Computed values

clean (111) surface of copper, full inhibitor layer of octylphosphonic acid (bound by OctPO3H2 → PC8H18O3* + ½ H2), 1.48 nm² slab cell, inhibitor loading 5.4 molecules/nm²
functional: r2SCAN+rVV10
diameter of the widest opening once the most weakly held molecule is removed: 0.4 Å
fraction of the surface covered by the molecules' van der Waals spheres: 1
diameter of the widest opening: 0.0 Å
mean height of the molecules' top atoms above the surface: 13.2 Å

a-Al₂O₃ (7.2 OH/nm²), full inhibitor layer of 1,2,4-triazole (bound by triazole + OH* → C2H2N3* + H2O), 1.11 nm² slab cell, inhibitor loading 2.7 molecules/nm²
functional: r2SCAN+rVV10
remark: another form might fill its gaps; one patch of a glass that a learned potential made; sensitive to the site; some protons have moved; the slab has a lower form
diameter of the widest opening once the most weakly held molecule is removed: 6.7 Å
fraction of the surface covered by the molecules' van der Waals spheres: 0.54
diameter of the widest opening: 5.4 Å
mean height of the molecules' top atoms above the surface: 2.0 Å

amorphous Si₃N₄ with 4.3×10¹⁴ cm⁻² NH₂ and 4.3×10¹⁴ cm⁻² NH, full inhibitor layer of 2,2,6,6-tetramethyl-3,5-heptanedione (enol) (bound by Hthd + NH2* → C11H19O2* + NH3), 1.16 nm² slab cell, inhibitor loading 1.7 molecules/nm²
functional: r2SCAN+rVV10
remark: one patch of a glass that a learned potential made; the slab has a lower form; this layer may not form
diameter of the widest opening once the most weakly held molecule is removed: 5.1 Å
fraction of the surface covered by the molecules' van der Waals spheres: 0.90
diameter of the widest opening: 1.4 Å
mean height of the molecules' top atoms above the surface: 5.0 Å

bare Mo(110), full inhibitor layer of pivalic acid (bound by tBuCOOH → C5H9O* + O* + ½ H2), 1.54 nm² cell, 2.6 molecules per nm²
functional: r2SCAN+rVV10
remark: the first product reacted further
diameter of the widest opening once the most weakly held molecule is removed: 4.5 Å
fraction of the surface covered by the molecules' van der Waals spheres: 0.90
diameter of the widest opening: 1.4 Å
mean height of the molecules' top atoms above the surface: 5.0 Å

clean (0001) surface of ruthenium, full inhibitor layer of (diethylamino)trimethylsilane (bound by SiMe3(NEt2) → SiC7H18N* + ½ H2), 1.57 nm² slab cell, inhibitor loading 1.9 molecules/nm²
functional: r2SCAN+rVV10
diameter of the widest opening once the most weakly held molecule is removed: 6.6 Å
fraction of the surface covered by the molecules' van der Waals spheres: 0.90
diameter of the widest opening: 1.5 Å
mean height of the molecules' top atoms above the surface: 5.5 Å

bare W(110), full inhibitor layer of thiophene (bound by thiophene → C4H4S*), 1.48 nm² cell, 2.7 molecules per nm²
functional: r2SCAN+rVV10
diameter of the widest opening once the most weakly held molecule is removed: 3.8 Å
fraction of the surface covered by the molecules' van der Waals spheres: 0.85
diameter of the widest opening: 2.5 Å
mean height of the molecules' top atoms above the surface: 3.0 Å

bare TiN(100), full inhibitor layer of N,N-dimethylaniline (bound by PhNMe2 → C8H10N* + ½ H2), 1.78 nm² cell, 2.2 molecules per nm²
functional: r2SCAN+rVV10
remark: its electronic state is in doubt
diameter of the widest opening once the most weakly held molecule is removed: 6.1 Å
fraction of the surface covered by the molecules' van der Waals spheres: 0.90
diameter of the widest opening: 1.2 Å
mean height of the molecules' top atoms above the surface: 5.7 Å

amorphous HfO2 with 6.7 OH per nm², full inhibitor layer of ethanethiol (bound by EtSH + OH* → C2H5S* + H2O), 1.19 nm² cell, 3.3 molecules per nm²
functional: r2SCAN+rVV10
remark: one patch of a glass that a learned potential made
diameter of the widest opening once the most weakly held molecule is removed: 5.1 Å
fraction of the surface covered by the molecules' van der Waals spheres: 0.74
diameter of the widest opening: 2.4 Å
mean height of the molecules' top atoms above the surface: 2.6 Å